DFT (PBE) gives a slab cut parallel to the (110) plane of YCu (about 7 Å thick, with Sc for the outermost Y) a workfunction of 3.5 eV.
DFT (r2SCAN) gives the (100) α-TiO surface (C2/m, No. 12) (7.9 Å film) a workfunction of 3.3 eV. Experimentally, TiO (phase not stated) has a work function of 4.7 eV (photoemission spectroscopy).
DFT (PBEsol) gives the (112̄0) ScCu₂N₂I surface (P6̄m2, No. 187) (6.5 Å film) a workfunction of 4.5 eV.
RPBE gives the (100) D022 TiAl₃ surface (7.6 Å film) a workfunction of 4.3 eV.